Calculated properties

[DFT-r2SCAN] GaIn₄P₅ [Cm, no. 8]: cell parameter a = 7.124 Å, b-axis lattice constant = 4.113 Å, c-axis lattice parameter = 17.00 Å
[DFT-PBEsol] ScAg, (110) thin film, ~7 Å thick: near-Fermi-level density of states (DOS, window half-width ≈ 0.2 eV) = 1.221 states/eV per atom
[DFT-PBEsol] Ti₃HfN₄ [R-3m, no. 166], O dopant on a N site (ON) (next to 3 Hf and 3 Ti), 1 of 16 replaced: substitution energy = -1.34 eV
[DFT (LDA)] Ge₄Si [C2/m, no. 12], (001) slab, 11.0 Å thick hydrogen-passivated film: EA = 3.66 eV